crystal	space group	theory	mean local plus induced spin moment per Cr atom [Bohr magnetons]
inverse trirutile Cr₂WO₆	P4₂/mnm	r²SCAN+U	3